Calculated properties

With PBEsol ΔSCF on r2SCAN+rVV10 geometries, we obtain for a surface Hf atom (bonded to 6 O, and to N of the adsorbate; 0.9 Å below the adsorbate-free surface's top heavy atom; one of 3 alike) beside the adsorbed product of the step Zr(NMe2)4 → Zr(NMe2)3* + NMe2* on pristine monoclinic HfO₂(1̄11) (coverage 0.76 per nm²) (remark: its lab check passed, but had no case like this; the product may have lower forms; less sure for a transition metal in a compound) an EB(Hf 4f7/2) − EB(substrate Hf 4f7/2) of -0.04 eV. With r2SCAN ΔSCF on r2SCAN+rVV10 geometries, we obtain for a Hf atom (in Cl2Hf; bonded to 2 Cl, and to 4 O of the surface) of the adsorbed product of the step O-H* + O-HfCl3* → (O)2HfCl2* + HCl (earlier: HfCl4 binds at O-H and loses Cl as HCl) on hydroxylated monoclinic ZrO₂(1̄11) surface (4.5 bridging OH/nm²) (coverage 0.75 per nm²) (remark: not checked against measurements; the product may have lower forms; less sure for a transition metal in a compound) a ΔEB(Hf 4f7/2) relative to Hf bound to 4 Cl in HfCl₄(g) of -3.79 eV, a Hf 4f7/2 BE shift, initial-state part (reference: Hf bonded to 4 Cl in gas-phase HfCl₄) of -2.60 eV and a final-state contribution to the Hf 4f7/2 core-level shift relative to Hf bonded to 4 Cl in gas-phase HfCl₄ of -1.19 eV.